Simulation summary

rhombohedral nickel subsulfide, (0001) in-plane biaxial strain of -3% | MACE-MPA-0 (machine-learned potential) | energy relative to the unstrained cell 17.48 meV/atom | mean in-plane stress, positive in tension -7.398 GPa
SrIn₂ [P6₃/mmc], +1% [11̄00] uniaxial strain | PET-OMAD-S (machine-learned potential) | energy relative to the unstrained cell 0.503 meV/atom | uniaxial stress, positive in tension 0.552 GPa
Rb₄KNaAu₂O₂ [P4/mmm], (001) in-plane biaxial strain of -4.5% | CHGNet 0.3.0 (machine-learned potential) | energy relative to the unstrained cell 17.41 meV/atom | mean in-plane stress, positive in tension -1.783 GPa
ordered In₀.₆₂₅Ga₀.₃₇₅ [Pmmm], [001], [010] shear strain component = +6.75% | PET-MAD-S 1.6 (machine-learned potential) | energy relative to the unstrained cell 1.933 meV/atom | shear stress 0.401 GPa
MnFePtCo [P4mm], under biaxial strain of +2.4% in the (100) plane, other dimensions fixed | PET-OMat-S (machine-learned potential) | energy relative to the unstrained cell 17.39 meV/atom | mean in-plane stress, positive in tension 8.682 GPa
Ba₂SI₂ [Ibam], +3% [010] uniaxial strain | PBE | energy relative to the unstrained cell 3.009 meV/atom | uniaxial stress, positive in tension 0.683 GPa
Al3PAs2 [P3m1], +2.4% biaxial strain in the (0001) plane | r²SCAN | energy relative to the unstrained cell 13.70 meV/atom | mean in-plane stress, positive in tension 4.033 GPa
hexagonal cadmium telluride [P6₃mc], (0001) in-plane biaxial strain of +0.8% | PBEsol | energy relative to the unstrained cell 0.870 meV/atom | mean in-plane stress, positive in tension 0.587 GPa
Ru₅Si₃ [Pbam], under biaxial strain of +1.6% in the (001) plane, other dimensions fixed | PET-OMat-S (machine-learned potential) | energy relative to the unstrained cell 9.997 meV/atom | mean in-plane stress, positive in tension 7.219 GPa
ordered W₀.₅Mo₀.₅O₃ [P4cc], (110) in-plane biaxial strain of +1% | PET-OMat-S (machine-learned potential) | energy relative to the unstrained cell 2.191 meV/atom | mean in-plane stress, positive in tension 2.111 GPa
InGaAlN₃ [P3m1], (0001) in-plane biaxial strain of -0.75% | PET-MAD-S 1.6+D3(BJ) (machine-learned potential) | energy relative to the unstrained cell 1.591 meV/atom | mean in-plane stress, positive in tension -2.843 GPa
TiMoS₂Se₂ [P3m1], uniaxial [11̄00] strain of -1.5%, laterally clamped | PBE+D3(BJ) | energy relative to the unstrained cell 2.416 meV/atom | uniaxial stress, positive in tension -2.530 GPa
LaYTa2O8 [P2], +1.6% uniaxial strain along [001] | SevenNet-l3i5+D3(BJ) (machine-learned potential) | energy relative to the unstrained cell 1.894 meV/atom | uniaxial stress, positive in tension 2.945 GPa
CaAgAs [P6̄2m], (0001) in-plane biaxial strain of -1.6% | PET-MAD-S 1.6 (machine-learned potential) | energy relative to the unstrained cell 4.491 meV/atom | mean in-plane stress, positive in tension -2.170 GPa
cubic perovskite lanthanum aluminate, (111) in-plane biaxial strain of -1% | r²SCAN | energy relative to the unstrained cell 3.417 meV/atom | mean in-plane stress, positive in tension -5.130 GPa
Ti₃Pt₃Ge₂Si [P3m1], (0001) in-plane biaxial strain of -1% | PET-OMat-S (machine-learned potential) | energy relative to the unstrained cell 3.174 meV/atom | mean in-plane stress, positive in tension -2.923 GPa